formula  space group  theory  σ_abs/V for a small spherical nanoparticle in water at λ = 400–700 nm [μm²/μm³]  σ_abs/V for a small spherical nanoparticle in water at λ = 700–1350 nm [μm²/μm³]
orthorhombic Sr2NiSi3  Fmmm, No. 69  r²SCAN  16  7.5
trigonal Mg6Pd2Au  P-3m1, No. 164  r²SCAN  21  3.2
monoclinic Ni8AlGe2  C2/m, No. 12  r²SCAN  22  5.0
Hf3Rh2Pd  P4/mmm  r²SCAN  26  5.1